Relaxed structures from a DFT study of interstitial Li at the intrinsic stacking fault on (111) in AlP (F-43m)

They can include metastable forms, forms that only their symmetry keeps from distorting, and reference structures, such as a clean host or a free molecule. Many lattices were held, and may come from another functional. Learned potentials proposed many of the starting structures, and made any amorphous part.

A periodic cell with the fault and a point defect at one site (96 Al, 1 Li and 96 P atoms, charge +1), relaxed in r2SCAN:
193
Lattice="11.6084 -6.7021 0 0 13.4042 0 0 0 25.2968" pbc="T T T"
P 11.605 -6.7 2.36
P 5.801 -3.349 2.36
P 9.67 -3.349 2.359
P 3.866 0.002 2.359
P 7.736 0.002 2.359
P 11.605 0.003 2.36
P 1.931 3.353 2.359
P 5.801 3.353 2.359
P 9.669 3.353 2.359
P 3.866 6.705 2.359
P 7.735 6.704 2.36
P 1.931 10.055 2.359
Al 7.736 -4.466 3.147
Al 11.605 -4.466 3.147
Al 1.931 -1.115 3.147
Al 5.801 -1.115 3.147
Al 9.67 -1.115 3.147
Al 3.866 2.236 3.147
Al 7.735 2.236 3.147
Al 11.605 2.237 3.147
Al 1.931 5.588 3.147
Al 5.8 5.587 3.147
Al 9.67 5.587 3.147
Al 3.866 8.939 3.147
P 7.736 -4.466 5.516
P 11.605 -4.465 5.517
P 1.931 -1.114 5.517
P 5.8 -1.114 5.516
P 9.67 -1.114 5.516
P 3.865 2.237 5.517
P 7.734 2.237 5.516
P 11.605 2.238 5.516
P 1.931 5.588 5.516
P 5.8 5.588 5.516
P 9.67 5.588 5.516
P 3.866 8.94 5.516
Al 9.67 -5.583 6.301
Al 3.866 -2.231 6.301
Al 7.735 -2.231 6.3
Al 11.605 -2.231 6.301
Al 1.931 1.12 6.301
Al 5.8 1.12 6.301
Al 9.67 1.12 6.3
Al 3.865 4.471 6.301
Al 7.735 4.471 6.3
Al 11.604 4.471 6.301
Al 1.931 7.822 6.3
Al 5.8 7.822 6.3
P 9.669 -5.583 8.673
P 3.866 -2.231 8.673
P 7.734 -2.231 8.671
P 11.604 -2.231 8.673
P 1.93 1.12 8.675
P 5.8 1.12 8.673
P 9.67 1.12 8.671
P 3.865 4.471 8.673
P 7.734 4.471 8.671
P 11.604 4.472 8.673
P 1.93 7.822 8.671
P 5.8 7.823 8.671
Al 11.604 -6.7 9.461
Al 5.801 -3.349 9.46
Al 9.668 -3.348 9.459
Al 3.866 0.003 9.46
Al 7.735 0.003 9.459
Al 11.604 0.004 9.46
Al 1.93 3.355 9.46
Al 5.801 3.354 9.46
Al 9.668 3.353 9.459
Al 3.865 6.706 9.459
Al 7.733 6.705 9.459
Al 1.93 10.055 9.458
P 5.801 -3.35 11.84
P 9.666 -3.348 11.839
P 3.868 0 11.846
P 7.736 0.001 11.839
P 11.603 0.005 11.84
P 1.929 3.359 11.846
P 5.801 3.354 11.84
P 9.666 3.352 11.839
P 3.864 6.707 11.839
P 7.732 6.703 11.839
P 11.599 6.702 11.847
P 1.93 10.053 11.839
Al 7.733 -2.231 12.629
Al 11.597 -2.227 12.622
Al 1.93 1.12 12.596
Al 5.806 1.122 12.622
Al 9.668 1.119 12.628
Al 3.87 4.475 12.622
Al 7.735 4.471 12.628
Al 11.602 4.463 12.622
Al 1.93 7.82 12.628
Al 5.799 7.821 12.628
Al 9.662 7.824 12.622
Al 3.865 11.165 12.622
P 7.733 -2.232 15.01
P 11.588 -2.221 15.005
P 1.929 1.12 15.003
P 5.815 1.125 15.005
P 9.668 1.119 15.01
P 3.879 4.481 15.005
P 7.734 4.47 15.01
P 11.601 4.452 15.005
P 1.929 7.82 15.01
P 5.799 7.821 15.01
P 9.651 7.827 15.005
P 3.866 11.154 15.006
Al 9.662 -3.347 15.8
Al 3.914 -0.027 15.761
Al 7.743 -0.002 15.799
Al 11.602 0.011 15.8
Al 9.66 3.347 15.799
Al 1.929 3.413 15.76
Al 5.804 3.355 15.8
Al 3.865 6.714 15.799
Al 7.724 6.7 15.799
Al 11.553 6.675 15.761
Al 1.929 10.048 15.8
Al 5.806 10.05 15.8
Li 1.93 1.13 17.383
P 9.65 -3.339 18.171
P 3.872 -0.003 18.178
P 7.731 0.008 18.17
P 11.597 -0.002 18.171
P 1.929 3.367 18.179
P 5.816 3.363 18.17
P 9.674 3.352 18.17
P 3.868 6.7 18.17
P 7.734 6.71 18.17
P 11.594 6.7 18.178
P 1.929 10.035 18.171
P 5.792 10.054 18.171
Al 11.552 -4.436 19.011
Al 5.827 -1.131 18.982
Al 9.662 -1.108 18.975
Al 7.742 2.237 18.975
Al 11.599 2.229 18.975
Al 3.914 2.266 19.01
Al 1.929 5.623 18.983
Al 5.803 5.594 18.975
Al 9.639 5.572 18.982
Al 3.867 8.931 18.975
Al 7.724 8.939 18.975
Al 1.929 12.232 19.01
P 5.796 -1.113 21.341
P 9.666 -1.114 21.338
P 7.736 2.237 21.338
P 11.603 2.233 21.339
P 1.929 5.584 21.341
P 5.801 5.589 21.338
P 9.671 5.589 21.34
P 3.864 8.935 21.338
P 7.73 8.939 21.338
P 11.6 -4.464 21.358
P 3.867 2.238 21.357
P 1.929 12.285 21.357
Al 7.734 -2.232 22.134
Al 11.598 -2.224 22.14
Al 1.929 1.119 22.14
Al 5.808 1.119 22.14
Al 9.668 1.119 22.135
Al 3.869 4.478 22.14
Al 7.733 4.47 22.134
Al 11.598 4.462 22.14
Al 1.929 7.822 22.135
Al 5.798 7.821 22.135
Al 9.658 7.821 22.14
Al 3.869 11.164 22.14
P 3.866 -2.233 24.501
P 7.733 -2.231 24.497
P 11.603 -2.231 24.501
P 1.93 1.119 24.501
P 5.801 1.119 24.501
P 9.669 1.119 24.499
P 3.866 4.471 24.501
P 7.735 4.471 24.497
P 11.603 4.469 24.501
P 1.93 7.82 24.498
P 5.8 7.821 24.499
P 9.668 7.821 24.502
Al 5.801 -3.35 25.291
Al 9.668 -3.348 25.29
Al 3.866 0.001 25.291
Al 7.736 0.002 25.291
Al 11.604 0.004 25.291
Al 1.93 3.355 25.29
Al 5.801 3.354 25.29
Al 9.668 3.352 25.291
Al 3.865 6.706 25.291
Al 7.733 6.704 25.291
Al 11.603 6.704 25.291
Al 1.93 10.054 25.29
